{"formula": "H-covered Si(001)-2×1, calculated in a cell of four dimers", "case": "reaction H* + H* → H2(g) (recombinative desorption) at the two atoms of one dimer (Si-H and Si-H), lateral cell area of 1.18 nm²", "xc": "rev-vdW-DF2//r2SCAN+rVV10", "remark": "r2SCAN+rVV10 missed its lab check on barriers", "activation energy barrier (E_a) [eV]": 2.52, "reverse barrier from the adsorbed products [eV]": 0.61}